First-principles data

crystal & symmetry & theory & density of states at the Fermi level [per eV per atom] \\
\hline
Sr4Ru4O11 & P1 & r²SCAN & 0.18 \\
Ba2NpRuO6 & Fm-3m & r2SCAN+U & 0.21 \\
FePd$_2$ & I4/mmm & r²SCAN & 0.58 \\
ZrNiAl4 & Cmcm & r²SCAN & 0.30 \\
ScRhIrGa & F-43m & r²SCAN & 0.11 \\
Ir5Pd & Cmmm & r²SCAN & 1.09 \\
Ta3Nb3Au & P-1 & r²SCAN & 0.85 \\
CsCoFe$_2$Cl$_8$ & P-1 & r2SCAN+U+rVV10 & 0.64 \\
SrCu$_3$As$_2$ & C2/m & r²SCAN & 0.28 \\
Ti$_2$NbCu & P4/mmm & r²SCAN & 1.06 \\
HfPd2Zn & P4/mmm & r²SCAN & 0.55 \\
MgAl$_2$Si$_2$ & P-3m1 & r²SCAN & 0.13 \\